r2SCAN+rVV10 run on anatase TiO2:Lu,Ta (1 Lu and 1 Ta at Ti sites, 8-formula-unit cell), lowest arrangement found, stress-free, space group P2, the ideal anatase cell's axes a ≤ b (remark: not checked against measurements; functionals disagree on whether it's polar; its symmetry isn't settled; includes local shifts around the defects) finished: mean polar displacement of Ti along a = 0.016 Å, mean polar displacement of Ti along b = 0.016 Å, mean polar displacement of Ti along c = 0.000 Å
LDA run on Al-substituted perovskite SrTiO3 (1 Al_Ti + 1 H_i per 4 f.u.), lowest arrangement found, stress-free, space group P1, pseudocubic axes a ≤ b ≤ c (remark: not checked against measurements; omits the quantum motion that keeps real SrTiO3 non-polar; includes local shifts around the defects) finished: mean polar displacement of Ti along a = 0.055 Å, mean polar displacement of Ti along b = 0.005 Å, mean polar displacement of Ti along c = 0.101 Å
r2SCAN+rVV10 run on perovskite-type BaTiO3 in which zirconium replaces 1 of the titanium atoms in 8 formula units, stress-free, space group R3m, pseudocubic axes a ≤ b ≤ c (remark: not checked against measurements; includes local shifts around the defects) finished: mean polar displacement of Ti along a = 0.108 Å, mean polar displacement of Ti along b = 0.108 Å, mean polar displacement of Ti along c = 0.108 Å
r2SCAN+rVV10 run on (Ta, N) co-doped rutile TiO2 with 1 Ta replacing Ti and 1 N replacing O in 8 formula units, lowest arrangement found, stress-free, space group Cm, the ideal rutile cell's axes a ≤ b (remark: not checked against measurements; undoped rutile TiO2 comes out much too soft; includes local shifts around the defects) finished: mean polar displacement of Ti along a = 0.010 Å, mean polar displacement of Ti along b = 0.010 Å, mean polar displacement of Ti along c = 0.002 Å
LDA run on perovskite-type SrTiO3, (110) film at +1% biaxial strain, space group Cc, pseudocubic axes a ≤ b (remark: not checked against measurements; omits the quantum motion that keeps real SrTiO3 non-polar) finished: mean polar displacement of Ti along a = 0.020 Å, mean polar displacement of Ti along b = 0.020 Å, mean polar displacement of Ti along c = 0.052 Å
r2SCAN+rVV10 run on perovskite SrTiO3 with 1 Bi and 1 Li both substituting for Sr per 8 formula units, lowest arrangement found, stress-free, space group P4mm, pseudocubic axes a ≤ b ≤ c (remark: not checked against measurements; omits the quantum motion that keeps real SrTiO3 non-polar; includes local shifts around the defects) finished: mean polar displacement of Ti along a = 0.000 Å, mean polar displacement of Ti along b = 0.000 Å, mean polar displacement of Ti along c = 0.190 Å
LDA run on perovskite-type SrTiO3 in which barium replaces 3 of the strontium atoms in 4 formula units, lowest arrangement found, (001) film clamped to the lattice of SrRuO3, space group P4mm, pseudocubic axes a ≤ b (remark: not checked against measurements; for one orientation of the dopants; omits the quantum motion that keeps real SrTiO3 non-polar; includes local shifts around the defects) finished: mean polar displacement of Ti along a = 0.000 Å, mean polar displacement of Ti along b = 0.000 Å, mean polar displacement of Ti along c = 0.137 Å
LDA run on (001)-oriented SrTiO3/BaZrO3 perovskite superlattice, 2 and 2 cation planes in turn, stress-free, space group Pc, pseudocubic axes a ≤ b (remark: not checked against measurements; omits the quantum motion that keeps real SrTiO3 non-polar) finished: mean polar displacement of Ti along a = 0.145 Å, mean polar displacement of Ti along b = 0.145 Å, mean polar displacement of Ti along c = 0.047 Å
PBEsol run on perovskite-type SrTiO3 in which hafnium replaces 1 of the titanium atoms in 4 formula units, (001) film at +1% biaxial strain, space group P1, pseudocubic axes a ≤ b (remark: not checked against measurements; for one orientation of the dopants; omits the quantum motion that keeps real SrTiO3 non-polar; includes local shifts around the defects) finished: mean polar displacement of Ti along a = 0.089 Å, mean polar displacement of Ti along b = 0.088 Å, mean polar displacement of Ti along c = 0.071 Å
PBEsol run on Te-doped rutile TiO2 (4 Te replacing Ti in 8 formula units), one quasi-random cell, stress-free, space group P1, the ideal rutile cell's axes a ≤ b (remark: not checked against measurements; functionals give different forms of the rutile cell; undoped rutile TiO2 comes out much too soft; includes local shifts around the defects) finished: mean polar displacement of Ti along a = 0.141 Å, mean polar displacement of Ti along b = 0.142 Å, mean polar displacement of Ti along c = 0.161 Å
LDA run on rutile TiO2 codoped with 1 Sr_Ti and 2 Ta_Ti per 8 f.u., lowest arrangement found, stress-free, space group Cm, the ideal rutile cell's axes a ≤ b (remark: not checked against measurements; undoped rutile TiO2 comes out much too soft; includes local shifts around the defects) finished: mean polar displacement of Ti along a = 0.041 Å, mean polar displacement of Ti along b = 0.041 Å, mean polar displacement of Ti along c = 0.011 Å
r2SCAN+rVV10 run on perovskite cell of 8 CaTiO3 units with co-substitution of 4 Ca by La and 4 Ti by Al, one quasi-random cell, stress-free, space group P1, pseudocubic axes a ≤ b ≤ c (remark: not checked against measurements; the perovskite cell's tilts and polarity may come from its cation order; includes local shifts around the defects) finished: mean polar displacement of Ti along a = 0.000 Å, mean polar displacement of Ti along b = 0.027 Å, mean polar displacement of Ti along c = 0.020 Å, ionic polarization from formal charges = 0.8 μC/cm²
r2SCAN+rVV10 run on rutile TiO2 with 1 Y for Ti and 1 F for O in 8 formula units, lowest arrangement found, stress-free, space group Cm, the ideal rutile cell's axes a ≤ b (remark: not checked against measurements; undoped rutile TiO2 comes out much too soft; includes local shifts around the defects) finished: mean polar displacement of Ti along a = 0.050 Å, mean polar displacement of Ti along b = 0.050 Å, mean polar displacement of Ti along c = 0.004 Å, ionic polarization from formal charges = 12.7 μC/cm²
PBEsol run on rutile-phase TiO2 doped substitutionally with 2 La in place of Ti and interstitially with 2 Li per 8 formula units, lowest arrangement found, stress-free, space group Ima2, the ideal rutile cell's axes a ≤ b (remark: not checked against measurements; undoped rutile TiO2 comes out much too soft; includes local shifts around the defects) finished: mean polar displacement of Ti along a = 0.000 Å, mean polar displacement of Ti along b = 0.000 Å, mean polar displacement of Ti along c = 0.251 Å, ionic polarization from formal charges = 28.5 μC/cm²
LDA run on perovskite (SrTiO3)_8 cell with 1 O missing and Sc occupying 2 of the Ti positions, lowest arrangement found, stress-free, space group Pm, pseudocubic axes a ≤ b ≤ c (remark: not checked against measurements; its symmetry isn't settled; omits the quantum motion that keeps real SrTiO3 non-polar; includes local shifts around the defects) finished: mean polar displacement of Ti along a = 0.036 Å, mean polar displacement of Ti along b = 0.000 Å, mean polar displacement of Ti along c = 0.030 Å
LDA run on perovskite-type SrTiO3 in which barium replaces 1 of the strontium atoms in 4 formula units, (001) film at +1% biaxial strain, space group Pm, pseudocubic axes a ≤ b (remark: not checked against measurements; for one orientation of the dopants; omits the quantum motion that keeps real SrTiO3 non-polar; includes local shifts around the defects) finished: mean polar displacement of Ti along a = 0.082 Å, mean polar displacement of Ti along b = 0.081 Å, mean polar displacement of Ti along c = 0.000 Å
r2SCAN+rVV10 run on anatase TiO2:La,H (1 La replacing Ti, 1 interstitial H, 16-formula-unit cell), lowest arrangement found, stress-free, space group Pm, the ideal anatase cell's axes a ≤ b (remark: not checked against measurements; includes local shifts around the defects) finished: mean polar displacement of Ti along a = 0.006 Å, mean polar displacement of Ti along b = 0.000 Å, mean polar displacement of Ti along c = 0.010 Å, ionic polarization from formal charges = 2.8 μC/cm²
PBEsol run on rutile-phase TiO2 doped substitutionally with 1 Al in place of Ti and interstitially with 1 H per 8 formula units, lowest arrangement found, (001) film at -2% biaxial strain, space group P1, the ideal rutile cell's axes a ≤ b (remark: not checked against measurements; undoped rutile TiO2 comes out much too soft; includes local shifts around the defects) finished: mean polar displacement of Ti along a = 0.029 Å, mean polar displacement of Ti along b = 0.011 Å, mean polar displacement of Ti along c = 0.048 Å, ionic polarization from formal charges = 9.4 μC/cm²
PBEsol run on anatase TiO2:Ga,H (1 Ga replacing Ti, 1 interstitial H, 8-formula-unit cell), lowest arrangement found, stress-free, space group P1, the ideal anatase cell's axes a ≤ b (remark: not checked against measurements; includes local shifts around the defects) finished: mean polar displacement of Ti along a = 0.020 Å, mean polar displacement of Ti along b = 0.011 Å, mean polar displacement of Ti along c = 0.030 Å, ionic polarization from formal charges = 4.5 μC/cm²
LDA run on anatase TiO2 with 1 Ce for Ti in 8 formula units, stress-free, space group Cmm2, the ideal anatase cell's axes a ≤ b (remark: not checked against measurements; functionals give different space groups; includes local shifts around the defects) finished: mean polar displacement of Ti along a = 0.000 Å, mean polar displacement of Ti along b = 0.000 Å, mean polar displacement of Ti along c = 0.054 Å
LDA run on perovskite SrTiO3 with 2 Y for Sr and 1 Sr vacancy in 4 formula units, lowest arrangement found, stress-free, space group Pm, pseudocubic axes a ≤ b ≤ c (remark: not checked against measurements; omits the quantum motion that keeps real SrTiO3 non-polar; includes local shifts around the defects) finished: mean polar displacement of Ti along a = 0.039 Å, mean polar displacement of Ti along b = 0.128 Å, mean polar displacement of Ti along c = 0.000 Å
r2SCAN+rVV10 run on perovskite-type BaTiO3 in which tin replaces 4 of the titanium atoms in 8 formula units, one quasi-random cell, stress-free, space group Cc, pseudocubic axes a ≤ b ≤ c (remark: not checked against measurements; includes local shifts around the defects) finished: mean polar displacement of Ti along a = 0.062 Å, mean polar displacement of Ti along b = 0.073 Å, mean polar displacement of Ti along c = 0.073 Å, ionic polarization from formal charges = 8.8 μC/cm²
r2SCAN+rVV10 run on rutile TiO2 with 2 La for Ti and 1 O vacancy in 8 formula units, lowest arrangement found, (001) film at +2% biaxial strain, space group P1, the ideal rutile cell's axes a ≤ b (remark: not checked against measurements; the rutile cell is partly reconstructed; undoped rutile TiO2 comes out much too soft; includes local shifts around the defects) finished: mean polar displacement of Ti along a = 0.033 Å, mean polar displacement of Ti along b = 0.036 Å, mean polar displacement of Ti along c = 0.036 Å, ionic polarization from formal charges = 6.5 μC/cm²
LDA run on rutile TiO2 with 3 Zr for Ti in 8 formula units, one quasi-random cell, stress-free, space group Cm, the ideal rutile cell's axes a ≤ b (remark: not checked against measurements; undoped rutile TiO2 comes out much too soft; includes local shifts around the defects) finished: mean polar displacement of Ti along a = 0.018 Å, mean polar displacement of Ti along b = 0.058 Å, mean polar displacement of Ti along c = 0.000 Å
PBEsol run on rutile-structured TiO2 with 2 aluminum substituted for titanium and 1 missing oxygen atom per 16 formula units, lowest arrangement found, (101) film at +1% biaxial strain, space group P1, the ideal rutile cell's axes (remark: not checked against measurements; the rutile cell can't hold a distortion that may lower it; for one orientation of the dopants; undoped rutile TiO2 comes out much too soft; includes local shifts around the defects) finished: mean polar displacement of Ti along a = 0.028 Å, mean polar displacement of Ti along b = 0.031 Å, mean polar displacement of Ti along c = 0.049 Å
PBEsol run on rutile TiO2 with 4 Si for Ti in 8 formula units, one quasi-random cell, stress-free, space group Cm, the ideal rutile cell's axes a ≤ b (remark: not checked against measurements; undoped rutile TiO2 comes out much too soft; includes local shifts around the defects) finished: mean polar displacement of Ti along a = 0.055 Å, mean polar displacement of Ti along b = 0.055 Å, mean polar displacement of Ti along c = 0.001 Å
r2SCAN+rVV10 run on perovskite-type SrTiO3 in which barium replaces 4 of the strontium atoms in 8 formula units, one quasi-random cell, (001) film clamped to the lattice of SrMoO3, space group Cc, pseudocubic axes a ≤ b (remark: not checked against measurements; for one orientation of the dopants; omits the quantum motion that keeps real SrTiO3 non-polar; includes local shifts around the defects) finished: mean polar displacement of Ti along a = 0.088 Å, mean polar displacement of Ti along b = 0.088 Å, mean polar displacement of Ti along c = 0.052 Å
r2SCAN+rVV10 run on TiO2 (rutile), (100) film strained 50% of the way to the lattice of SnO2, space group Pnn2, the ideal rutile cell's axes (remark: not checked against measurements; undoped rutile TiO2 comes out much too soft) finished: mean polar displacement of Ti along a = 0.000 Å, mean polar displacement of Ti along b = 0.000 Å, mean polar displacement of Ti along c = 0.156 Å
LDA run on TiO2 (anatase, 16 f.u.) with Ta on 1 of the Ti sites and N on 1 of the O sites, lowest arrangement found, stress-free, space group Pm, the ideal anatase cell's axes a ≤ b (remark: not checked against measurements; includes local shifts around the defects) finished: mean polar displacement of Ti along a = 0.000 Å, mean polar displacement of Ti along b = 0.001 Å, mean polar displacement of Ti along c = 0.012 Å, ionic polarization from formal charges = 2.0 μC/cm²
PBEsol run on rutile-structured TiO2 with 2 gallium substituted for titanium and 1 missing oxygen atom per 16 formula units, lowest arrangement found, stress-free, space group Cm, the ideal rutile cell's axes a ≤ b (remark: not checked against measurements; functionals disagree on how polar it is; undoped rutile TiO2 comes out much too soft; includes local shifts around the defects) finished: mean polar displacement of Ti along a = 0.020 Å, mean polar displacement of Ti along b = 0.020 Å, mean polar displacement of Ti along c = 0.057 Å
PBEsol run on Ba-deficient perovskite BaTiO3 with 1 Ba-site vacancy and 2 Ba-site Y per 8 f.u., lowest arrangement found, stress-free, space group P4mm, pseudocubic axes a ≤ b ≤ c (remark: not checked against measurements; functionals give different forms of the perovskite cell; includes local shifts around the defects) finished: mean polar displacement of Ti along a = 0.000 Å, mean polar displacement of Ti along b = 0.000 Å, mean polar displacement of Ti along c = 0.313 Å
LDA run on perovskite cell of 8 SrTiO3 units with co-substitution of 2 Sr by La and 2 Ti by Sc, one quasi-random cell, stress-free, space group Cc, pseudocubic axes a ≤ b ≤ c (remark: not checked against measurements; its symmetry isn't settled; omits the quantum motion that keeps real SrTiO3 non-polar; includes local shifts around the defects) finished: mean polar displacement of Ti along a = 0.046 Å, mean polar displacement of Ti along b = 0.046 Å, mean polar displacement of Ti along c = 0.067 Å